First-principles data

reaction ZrCl3* → ZrCl2* + Cl* on Si-terminated ZrSi2(021) (axes c < a < b) | harmonic transition-state theory on r2SCAN+rVV10//rev-vdW-DF2 (remark: the same calculation in rev-vdW-DF2 missed its lab check on barriers) | base-10 logarithm of the forward reaction rate constant in s⁻¹ at 200 °C 1.9 | base-10 logarithm of the forward reaction rate constant in s⁻¹ at 300 °C 3.8 | base-10 logarithm of the forward reaction rate constant in s⁻¹ at 400 °C 5.1 | lg(k_rev/s⁻¹) at 300 °C, site-normalised, unit coverages 3.5
reaction Ti(cyclo[CCHCHCHCH])(N(CH3)2)3* → Ti(N(CH3)2)3* + cyclo[CCHCHCHCH]* on Al-terminated Al3Ti(110) | harmonic transition-state theory on r2SCAN+rVV10//rev-vdW-DF2 (remark: the same calculation in rev-vdW-DF2 missed its lab check on barriers; the barrier may be too low, as DFT didn't follow the whole path) | base-10 logarithm of the forward reaction rate constant in s⁻¹ at 200 °C 7.5 | base-10 logarithm of the forward reaction rate constant in s⁻¹ at 300 °C 8.3 | base-10 logarithm of the forward reaction rate constant in s⁻¹ at 400 °C 8.8 | lg(k_rev/s⁻¹) at 300 °C, site-normalised, unit coverages 3.5
the reaction CH2C(CH)CH2* + O* → CH2C(C)CH2* + OH* on Mo(111) | harmonic transition-state theory on rev-vdW-DF2 (remark: this method missed its lab check on barriers) | log10 of the site-normalized forward rate constant in s⁻¹ at unit coverages, 200 °C 5.3 | log10 of the site-normalized forward rate constant in s⁻¹ at unit coverages, 300 °C 6.7 | log10 of the site-normalized forward rate constant in s⁻¹ at unit coverages, 400 °C 7.7 | lg(k_rev/s⁻¹) at 300 °C, site-normalised, unit coverages 7.4
SiC_ad → Cad + Si_ad on the (0001) surface of Ru | harmonic transition-state theory on rev-vdW-DF2 (remark: this method missed its lab check on barriers) | base-10 logarithm of the forward reaction rate constant in s⁻¹ at 200 °C 8.9 | base-10 logarithm of the forward reaction rate constant in s⁻¹ at 300 °C 9.6 | base-10 logarithm of the forward reaction rate constant in s⁻¹ at 400 °C 10.0 | lg(k_rev/s⁻¹) at 300 °C, site-normalised, unit coverages 7.2
I atom transfer from adsorbed SiI3OH to the Si-terminated (112) surface of tetragonal MoSi2, leaving SiI2OH* | harmonic transition-state theory on r2SCAN+rVV10//rev-vdW-DF2 (remark: the same calculation in rev-vdW-DF2 missed its lab check on barriers) | base-10 logarithm of the forward reaction rate constant in s⁻¹ at 200 °C 8.2 | base-10 logarithm of the forward reaction rate constant in s⁻¹ at 300 °C 9.1 | base-10 logarithm of the forward reaction rate constant in s⁻¹ at 400 °C 9.7 | lg(k_rev/s⁻¹) at 300 °C, site-normalised, unit coverages -5.5 | log10 of the reaction probability per incident gas molecule at 300 °C -1.7
the reaction Ni(CH2CHCH2)(Cp)* → Ni(CH2CCH2)(Cp)* + H* on Ni-terminated δ-Ni2Si(100) (axes b < a < c) | harmonic transition-state theory on optB88-vdW//rev-vdW-DF2 (remark: the same calculation in rev-vdW-DF2 missed its lab check on barriers; the barrier may be too low, as DFT didn't follow the whole path; DFT didn't follow the whole path) | base-10 logarithm of the forward reaction rate constant in s⁻¹ at 200 °C -2.6 | base-10 logarithm of the forward reaction rate constant in s⁻¹ at 300 °C 0.2 | base-10 logarithm of the forward reaction rate constant in s⁻¹ at 400 °C 2.2 | lg(k_rev/s⁻¹) at 300 °C, site-normalised, unit coverages 2.8 | log10 of the reaction probability per incident gas molecule at 300 °C 0.0
formation of cyclo[CCHCHCHCH]* and H* from a chemisorbed Cp ligand on Ir(111) | harmonic transition-state theory on r2SCAN+rVV10//rev-vdW-DF2 (remark: the same calculation in rev-vdW-DF2 missed its lab check on barriers) | base-10 logarithm of the forward reaction rate constant in s⁻¹ at 200 °C 2.8 | base-10 logarithm of the forward reaction rate constant in s⁻¹ at 300 °C 4.7 | base-10 logarithm of the forward reaction rate constant in s⁻¹ at 400 °C 6.0 | lg(k_rev/s⁻¹) at 300 °C, site-normalised, unit coverages 8.2
CH3NH2(ads) → CH3NH(ads) + H(ads) on CoSi2(110) with mixed Co/Si termination | harmonic transition-state theory on RPBE//rev-vdW-DF2 | base-10 logarithm of the forward reaction rate constant in s⁻¹ at 200 °C 2.8 | base-10 logarithm of the forward reaction rate constant in s⁻¹ at 300 °C 4.5 | base-10 logarithm of the forward reaction rate constant in s⁻¹ at 400 °C 5.7 | lg(k_rev/s⁻¹) at 300 °C, site-normalised, unit coverages 2.8 | log10 of the reaction probability per incident gas molecule at 300 °C -7.3
reaction Mo(HN(CH3)2)(N(CH3)2)3(NH)* → Mo(N(CH3)2)3(NH)* + HN(CH3)2* on Mo/N-terminated β-Mo2N(001) | harmonic transition-state theory on RPBE//rev-vdW-DF2 (remark: the barrier may be too low, as DFT didn't follow the whole path; a much lower path may exist; the saddle is mainly another motion than the bond's breaking) | base-10 logarithm of the forward reaction rate constant in s⁻¹ at 200 °C 5.4 | base-10 logarithm of the forward reaction rate constant in s⁻¹ at 300 °C 7.3 | base-10 logarithm of the forward reaction rate constant in s⁻¹ at 400 °C 8.5 | lg(k_rev/s⁻¹) at 300 °C, site-normalised, unit coverages -7.4
transformation of surface-bound Ti(NH)F2 into surface-bound Ti(HF)NF on the nitrogen/titanium-terminated (100) face of TiN | harmonic transition-state theory on RPBE//rev-vdW-DF2 | base-10 logarithm of the forward reaction rate constant in s⁻¹ at 200 °C -17.0 | base-10 logarithm of the forward reaction rate constant in s⁻¹ at 300 °C -11.7 | base-10 logarithm of the forward reaction rate constant in s⁻¹ at 400 °C -8.0 | log₁₀ of the backward rate constant kb (s⁻¹) at 300 °C 11.3
loss of one O atom from adsorbed PF2O to the Rh(111) surface, leaving PF2* and O* | harmonic transition-state theory on optB88-vdW//rev-vdW-DF2 (remark: the same calculation in rev-vdW-DF2 missed its lab check on barriers) | base-10 logarithm of the forward reaction rate constant in s⁻¹ at 200 °C -2.8 | base-10 logarithm of the forward reaction rate constant in s⁻¹ at 300 °C -0.1 | base-10 logarithm of the forward reaction rate constant in s⁻¹ at 400 °C 1.8 | lg(k_rev/s⁻¹) at 300 °C, site-normalised, unit coverages 2.5
the reaction RhCp(CO)2* → Rh(cyclo[CCHCHCHCH])(CO)2* + H* on Al/Rh-terminated RhAl(110) | harmonic transition-state theory on rev-vdW-DF2 (remark: this method missed its lab check on barriers) | base-10 logarithm of the forward reaction rate constant in s⁻¹ at 200 °C 6.2 | base-10 logarithm of the forward reaction rate constant in s⁻¹ at 300 °C 7.3 | base-10 logarithm of the forward reaction rate constant in s⁻¹ at 400 °C 8.2 | lg(k_rev/s⁻¹) at 300 °C, site-normalised, unit coverages 4.9 | log10 of the reaction probability per incident gas molecule at 300 °C 0.0
*CH2CH → *C2H2 + *H on NbSi2(10-12) (Si-terminated) | harmonic transition-state theory on rev-vdW-DF2 (remark: this method missed its lab check on barriers; the barrier may be far too high, as the path may not begin at the reactant's lowest pose) | base-10 logarithm of the forward reaction rate constant in s⁻¹ at 200 °C 7.2 | base-10 logarithm of the forward reaction rate constant in s⁻¹ at 300 °C 8.1 | base-10 logarithm of the forward reaction rate constant in s⁻¹ at 400 °C 8.8 | lg(k_rev/s⁻¹) at 300 °C, site-normalised, unit coverages 6.6
reaction cyclo[C(CH2CH3)(SiH)CHCHCHCH]* → cyclo[C(CH2CH3)(Si)CHCHCHCH]* + H* on Ni/Si-terminated NiSi(010) (axes b < a < c) | harmonic transition-state theory on r2SCAN+rVV10//rev-vdW-DF2 (remark: the same calculation in rev-vdW-DF2 missed its lab check on barriers) | base-10 logarithm of the forward reaction rate constant in s⁻¹ at 200 °C 9.4 | base-10 logarithm of the forward reaction rate constant in s⁻¹ at 300 °C 10.0 | base-10 logarithm of the forward reaction rate constant in s⁻¹ at 400 °C 10.5 | lg(k_rev/s⁻¹) at 300 °C, site-normalised, unit coverages 8.7
the reaction SiICH2CHCH2* → SiCH2CHCH2* + I* on Si-terminated PtSi(011) (axes b < a < c) | harmonic transition-state theory on optB88-vdW//rev-vdW-DF2 (remark: the same calculation in rev-vdW-DF2 missed its lab check on barriers) | base-10 logarithm of the forward reaction rate constant in s⁻¹ at 200 °C 7.9 | base-10 logarithm of the forward reaction rate constant in s⁻¹ at 300 °C 8.8 | base-10 logarithm of the forward reaction rate constant in s⁻¹ at 400 °C 9.3 | lg(k_rev/s⁻¹) at 300 °C, site-normalised, unit coverages 7.3
the reaction SiOCH3* → CH3O* + Si* on Si-terminated TaSi2(10-12) | harmonic transition-state theory on r2SCAN+rVV10//rev-vdW-DF2 (remark: the same calculation in rev-vdW-DF2 missed its lab check on barriers) | base-10 logarithm of the forward reaction rate constant in s⁻¹ at 200 °C 2.4 | base-10 logarithm of the forward reaction rate constant in s⁻¹ at 300 °C 4.0 | base-10 logarithm of the forward reaction rate constant in s⁻¹ at 400 °C 5.2 | lg(k_rev/s⁻¹) at 300 °C, site-normalised, unit coverages 3.3
step with initial state cyclo[C(CH)CCHCHCH]* and final state CHCCHCHCHC* on Pt (111) | harmonic transition-state theory on r2SCAN+rVV10//rev-vdW-DF2 (remark: the same calculation in rev-vdW-DF2 missed its lab check on barriers) | base-10 logarithm of the forward reaction rate constant in s⁻¹ at 200 °C 3.0 | base-10 logarithm of the forward reaction rate constant in s⁻¹ at 300 °C 4.9 | base-10 logarithm of the forward reaction rate constant in s⁻¹ at 400 °C 6.2 | log₁₀ of the backward rate constant kb (s⁻¹) at 300 °C 0.1
reaction RhCp(CO)2* → RhCp(CO)* + CO* on Si-terminated MnP-type RhSi(011) (axes b < a < c) | harmonic transition-state theory on RPBE//rev-vdW-DF2 (remark: the barrier may be too low, as DFT didn't follow the whole path) | base-10 logarithm of the forward reaction rate constant in s⁻¹ at 200 °C 8.4 | base-10 logarithm of the forward reaction rate constant in s⁻¹ at 300 °C 9.2 | base-10 logarithm of the forward reaction rate constant in s⁻¹ at 400 °C 9.8 | lg(k_rev/s⁻¹) at 300 °C, site-normalised, unit coverages 3.0 | log10 of the reaction probability per incident gas molecule at 300 °C -5.6
*MoO2Cl → *MoOCl + *O on Mo5Si3(110) (Si-terminated) | harmonic transition-state theory on r2SCAN+rVV10//rev-vdW-DF2 (remark: the same calculation in rev-vdW-DF2 missed its lab check on barriers; the saddle has no imaginary mode on a rigid slab) | base-10 logarithm of the forward reaction rate constant in s⁻¹ at 200 °C 8.9 | base-10 logarithm of the forward reaction rate constant in s⁻¹ at 300 °C 9.8 | base-10 logarithm of the forward reaction rate constant in s⁻¹ at 400 °C 10.4 | lg(k_rev/s⁻¹) at 300 °C, site-normalised, unit coverages 6.2
the reaction CHCCHCHC* → CCHCHC* + CH* on Si-terminated C49-TiSi2(021) (axes a < c < b) | harmonic transition-state theory on r2SCAN+rVV10//rev-vdW-DF2 (remark: the same calculation in rev-vdW-DF2 missed its lab check on barriers; the barrier may be too low, as DFT didn't follow the whole path) | base-10 logarithm of the forward reaction rate constant in s⁻¹ at 200 °C -3.2 | base-10 logarithm of the forward reaction rate constant in s⁻¹ at 300 °C -0.3 | base-10 logarithm of the forward reaction rate constant in s⁻¹ at 400 °C 1.8 | lg(k_rev/s⁻¹) at 300 °C, site-normalised, unit coverages -4.2
Ni–CH3C(O)CHC(CH2)O bond cleavage in adsorbed Ni(CH3C(O)CHC(CH2)O) on Ni(111), with both fragments staying adsorbed | harmonic transition-state theory on rev-vdW-DF2 (remark: this method missed its lab check on barriers) | base-10 logarithm of the forward reaction rate constant in s⁻¹ at 200 °C 4.1 | base-10 logarithm of the forward reaction rate constant in s⁻¹ at 300 °C 5.7 | base-10 logarithm of the forward reaction rate constant in s⁻¹ at 400 °C 6.8 | lg(k_rev/s⁻¹) at 300 °C, site-normalised, unit coverages 10.9
transfer of one H atom from adsorbed cyclo[C(CCH3)CCHCHCH] to the surface, giving cyclo[C(CCH2)CCHCHCH]*, on the silicon-terminated (111) facet of NiSi2 | harmonic transition-state theory on rev-vdW-DF2 (remark: this method missed its lab check on barriers) | base-10 logarithm of the forward reaction rate constant in s⁻¹ at 200 °C 1.4 | base-10 logarithm of the forward reaction rate constant in s⁻¹ at 300 °C 3.4 | base-10 logarithm of the forward reaction rate constant in s⁻¹ at 400 °C 4.7 | lg(k_rev/s⁻¹) at 300 °C, site-normalised, unit coverages 6.9
ScCl3* → ScCl2* + Cl* on Al-precovered Al/Sc-terminated Al3Sc(111) (16.4 Al/nm²), A = 1.16 nm² | harmonic transition-state theory on RPBE//rev-vdW-DF2 (remark: the surface itself rearranges; the barrier may be too high, as the path starts above the reactants' lowest state; the layer rearranges into a lower form than its reference; may be too fast, as any rise to the separated fragments isn't counted) | base-10 logarithm of the forward reaction rate constant in s⁻¹ at 200 °C 3.2 | base-10 logarithm of the forward reaction rate constant in s⁻¹ at 300 °C 4.9 | base-10 logarithm of the forward reaction rate constant in s⁻¹ at 400 °C 6.1
CHOH* → HCO* + H* step on the Si-terminated IrSi(011) slab (axes b < a < c) | harmonic transition-state theory on r2SCAN+rVV10//rev-vdW-DF2 (remark: the same calculation in rev-vdW-DF2 missed its lab check on barriers) | base-10 logarithm of the forward reaction rate constant in s⁻¹ at 200 °C 9.1 | base-10 logarithm of the forward reaction rate constant in s⁻¹ at 300 °C 9.7 | base-10 logarithm of the forward reaction rate constant in s⁻¹ at 400 °C 10.1 | lg(k_rev/s⁻¹) at 300 °C, site-normalised, unit coverages 0.8
CH3CHCHC(ads) → CH2CHCHC(ads) + H(ads) on NiAl(110) with mixed Al/Ni termination | harmonic transition-state theory on rev-vdW-DF2 (remark: this method missed its lab check on barriers) | base-10 logarithm of the forward reaction rate constant in s⁻¹ at 200 °C 5.1 | base-10 logarithm of the forward reaction rate constant in s⁻¹ at 300 °C 6.5 | base-10 logarithm of the forward reaction rate constant in s⁻¹ at 400 °C 7.5 | lg(k_rev/s⁻¹) at 300 °C, site-normalised, unit coverages 7.9
the reaction Al(N(CH3)2)3Cl* → Al(N(CH3)2)2Cl* + N(CH3)2* on Al-terminated θ-CuAl2(001) | harmonic transition-state theory on rev-vdW-DF2 (remark: this method missed its lab check on barriers) | base-10 logarithm of the forward reaction rate constant in s⁻¹ at 200 °C 7.1 | base-10 logarithm of the forward reaction rate constant in s⁻¹ at 300 °C 8.1 | base-10 logarithm of the forward reaction rate constant in s⁻¹ at 400 °C 8.8 | lg(k_rev/s⁻¹) at 300 °C, site-normalised, unit coverages 5.9
reaction cyclo[CH2CH2CHCHCH]* → CpH* + H* on Al-terminated γ-TiAl(110) | harmonic transition-state theory on optB88-vdW//rev-vdW-DF2 (remark: the same calculation in rev-vdW-DF2 missed its lab check on barriers) | base-10 logarithm of the forward reaction rate constant in s⁻¹ at 200 °C 4.2 | base-10 logarithm of the forward reaction rate constant in s⁻¹ at 300 °C 5.8 | base-10 logarithm of the forward reaction rate constant in s⁻¹ at 400 °C 6.9 | lg(k_rev/s⁻¹) at 300 °C, site-normalised, unit coverages 4.9
CoH(PF3)2(ads) → Co(PF3)2(ads) + H(ads) on CoAl(110) with mixed Al/Co termination | harmonic transition-state theory on RPBE//rev-vdW-DF2 (remark: the saddle has no imaginary mode on a rigid slab) | base-10 logarithm of the forward reaction rate constant in s⁻¹ at 200 °C 9.6 | base-10 logarithm of the forward reaction rate constant in s⁻¹ at 300 °C 10.1 | base-10 logarithm of the forward reaction rate constant in s⁻¹ at 400 °C 10.4 | lg(k_rev/s⁻¹) at 300 °C, site-normalised, unit coverages 8.2
SiClN(CH3)2(ads) → SiN(CH3)2(ads) + Cl(ads) on Ti5Si3(0001) with mixed Si/Ti termination | harmonic transition-state theory on r2SCAN+rVV10//rev-vdW-DF2 (remark: the same calculation in rev-vdW-DF2 missed its lab check on barriers; run without spin, with rev-vdW-DF2's change with spin added; the program warned about an electronic state) | base-10 logarithm of the forward reaction rate constant in s⁻¹ at 200 °C -1.1 | base-10 logarithm of the forward reaction rate constant in s⁻¹ at 300 °C 1.4 | base-10 logarithm of the forward reaction rate constant in s⁻¹ at 400 °C 3.2 | lg(k_rev/s⁻¹) at 300 °C, site-normalised, unit coverages -7.2
splitting of CHCHCHCC* into CHCHCH* and C2* on the RuAl(100) surface with aluminum as the outermost layer | harmonic transition-state theory on rev-vdW-DF2 (remark: this method missed its lab check on barriers; the barrier may be too low, as DFT didn't follow the whole path) | base-10 logarithm of the forward reaction rate constant in s⁻¹ at 200 °C 1.8 | base-10 logarithm of the forward reaction rate constant in s⁻¹ at 300 °C 3.8 | base-10 logarithm of the forward reaction rate constant in s⁻¹ at 400 °C 5.3 | lg(k_rev/s⁻¹) at 300 °C, site-normalised, unit coverages 5.2